{"compound": "Pm-3m ScPt (110) on a R-3c gallium borate (10-11) substrate", "method": "r2SCAN+rVV10", "remark": "this method failed a lab check: work of separation", "work of separation [J/m2]": 1.93}
{"compound": "Fm-3m Rh(111) on Fm-3m ZrO2(111)", "method": "r2SCAN+rVV10 with HSE06 band edges", "remark": "this method failed a lab check: a barrier's change between two metals on one substrate", "Schottky barrier Φ_n [eV]": 2.07, "Schottky barrier Φ_p [eV]": 2.92}
{"compound": "platinum (001) deposited on MoN-terminated δ-MoN-structured molybdenum mononitride (11−20)", "method": "r2SCAN+rVV10", "remark": "this method failed its lab check", "work of separation [J/m2]": 4.07, "interfacial work of adhesion (bounded above by 2γ of the metal) [J/m2]": 4.07, "Young's contact angle [°]": 51}
{"compound": "I-42d CuPN2(101) on I-42d CuAlTe2(001)", "method": "r2SCAN+rVV10 with HSE06 band edges", "VBM of the film relative to the substrate [eV]": -0.95, "CBM of the film relative to the substrate [eV]": 0.22}
{"compound": "P42/mnm magnesium hydride (100) contacted by I4/mmm indium (110)", "method": "r2SCAN+rVV10 with HSE06 band edges", "remark": "this method failed a lab check: a barrier's change between two metals on one substrate", "Schottky barrier Φ_n [eV]": 1.48, "Schottky barrier Φ_p [eV]": 3.40}
{"compound": "Fm-3m ZrO2(110) on Cc Cu2SiS3(010)", "method": "r2SCAN+rVV10", "work of separation [J/m2]": 1.80, "d_min (film–substrate) [angstrom]": 1.65, "interface dipole (ID) [eV]": -2.89}
{"compound": "P-4m2 AlInP2(112) [zincblende (110)] on P-4m2 Ga2AsP(100) [zincblende (110)], fit 3", "method": "HSE06", "remark": "not checked against measurements", "VBM of the film relative to the substrate [eV]": -0.39, "CBM of the film relative to the substrate [eV]": 0.03}
{"compound": "interstitial Cl atom at the GeO2-on-Ge(001) interface", "system": "1.55×10¹⁴ atoms/cm²", "method": "HSE06", "remark": "another sort of site lies lower; a nearly equal site gives another shift; includes band bending; an idealized interface; this method failed its lab check", "electron potential energy step due to the dopant, GeO2 side minus Ge side [eV]": 0.33}
{"compound": "P-3m1 Cs2PtC2 (11-20) contacted by Fm-3m zirconium nitride (100)", "method": "r2SCAN+rVV10 with HSE06 band edges", "remark": "this method failed a lab check: a barrier's change between two metals on one substrate", "Schottky barrier Φ_n [eV]": 0.05, "Schottky barrier Φ_p [eV]": 1.47}
{"compound": "film of vanadium disilicide on 3C-SiC (001)", "method": "r2SCAN with HSE06 band edges", "remark": "this method failed its lab check", "Schottky barrier Φ_n [eV]": 0.22, "Schottky barrier Φ_p [eV]": 2.00}
{"compound": "Pa-3 iron disulfide (100) on a Pnnm iron diphosphide (101) substrate", "method": "r2SCAN+rVV10", "work of separation [J/m2]": 2.83, "d_min (film–substrate) [angstrom]": 2.15, "interface dipole (ID) [eV]": -0.27}
{"compound": "P-62m Pd2Ge (11-21) on a R-3m PtCoO2 (0001) substrate", "method": "r2SCAN+rVV10", "work of separation [J/m2]": 4.51, "d_min (film–substrate) [angstrom]": 2.41, "work function difference (film minus the substrate) [eV]": -0.27}